Computed values

wurtzite GaN (P63mc), Si on Ga's site next to interstitial N, charge +1, Cs symmetry, local vibrational mode: the 10th highest of 11, in a phonon gap; r²SCAN (remark: its lab check passed, but had no case like this); Δω_harm (¹⁴N → ¹⁵N at the defect N) -0.4 1/cm; change in harmonic wavenumber when the defect's silicon-28 atom is replaced by silicon-30 -5.6 1/cm
cubic BAs, H at an interstitial site, charge +1, Cs symmetry, local vibrational mode: the highest of 3, an asymmetric B-H-As stretch; r²SCAN (remark: rough, as the stretch pulls hard on its neighbours); harmonic frequency shift on replacing the defect's hydrogen with deuterium -657.8 1/cm; ν(H)/ν(D) (harmonic, H → D at the defect) 1.396; harmonic isotope shift for ¹¹B → ¹⁰B at a B atom 1.26 Å from the defect's H 2.4 1/cm